Computed values

DFT (PBE) run on CaCdZn (space group Ima2), Au_Cd, doped with 25% gold finished: a-axis length = 4.724 Å, unit-cell parameter b = 7.998 Å, lattice parameter c = 7.485 Å, average distance from the dopant site to its 10 nearest neighbors = 3.094 Å, relative variation of the volume per atom = -2.332 %
DFT (PBE) run on chalcopyrite AgInSe₂ (space group I4̄2d), Pb_In, on 1 of 8 sublattice sites finished: a-axis length = 6.217 Å, lattice parameter c = 12.06 Å, average distance from the dopant site to its 4 nearest neighbors = 2.816 Å, relative variation of the volume per atom = 1.317 %